Ga2Al2SbAs3 (Fmm2) by HSE06@PBE -> theoretical smallest direct gap 1.381 eV
yttrium aluminum oxide (Y3AlO6) (Cm), sheared by +2.25% between the [100] and [010] axes by DFT-PBEsol -> theoretical smallest direct gap 3.189 eV
GaAl2P3 (Imm2) by DFT-PBE -> theoretical smallest direct gap 1.919 eV
InAl3O6 (R3), +2.4% biaxial strain in the (0001) plane by HSE06@PBE -> theoretical smallest direct gap 5.049 eV